DFT results

DFT (PBEsol) predicts that In2PAs (P-4m2) has a G_VRH of 28.61 GPa, a Hill-averaged Young's modulus of 74.14 GPa, a C11 of 105.0 GPa, a C12 of 29.38 GPa, a C13 of 47.82 GPa and a C33 of 83.95 GPa.

r2SCAN meta-GGA predicts that Nb4N4S3O (P1) (remark: doubtful: the cell and its end members may not have kept one structure) has an excess enthalpy over a mechanical mixture of P21/c NbNO and P21/c NbNS of 66.45 meV/atom.

PET-OMAD-S (machine-learned potential) predicts that Nb2H (C2/m) has a bulk modulus of 167 GPa.

SG4 predicts that Au4Si (I-42m) (-4.5% uniaxial strain along [110]) (remark: doubtful) has an elastic strain energy of 7.110 meV/atom.

r2SCAN meta-GGA predicts that GaAl2As2Sb (I-4m2) (+2.25% uniaxial strain along [100]) has an elastic strain energy of 3.932 meV/atom and a uniaxial stress σ (positive in tension) of 2.240 GPa.

vdW-DF2 predicts that Sr2AsCl (R-3m) has an atomic volume of 33 Å^3/atom.

DFT (PBEsol) gives InIr2Mg (Fm-3m) (remark: without LO-TO splitting) a highest-frequency Γ mode without LO–TO splitting of 304 cm⁻¹.

r2SCAN meta-GGA gives Al3InP3As (Pmm2) (remark: without LO-TO splitting) a highest-frequency Γ mode without LO–TO splitting of 449 cm⁻¹.

r2SCAN+SOC predicts that TiWNb2Si4 (Pmm2) has a D(E) averaged from about 0.2 eV below to about 0.2 eV above E_F of 0.442 states/eV per atom.

DFT-LDA predicts that InGa5NPAs4 (Pmm2) has an atomic volume of 20 Å^3/atom.

In the lab, unstrained MoTe2 (2H, P63/mmc) shows a band gap of 1.0 eV (indirect, bulk). DD-PBE0 gives 2H-molybdenum ditelluride (-2% biaxial strain in the (0001) plane) a calculated band gap of 1.0 eV.

DFT (PBEsol) gives SnNi3La2 (P-6m2) a D(E) averaged from about 0.2 eV below to about 0.2 eV above E_F of 0.768 states/eV per atom, a G_VRH of 16.70 GPa, a Hill-averaged Young's modulus of 47.07 GPa, a C11 of 127.2 GPa, a C12 of 110.7 GPa and a C13 of 61.60 GPa.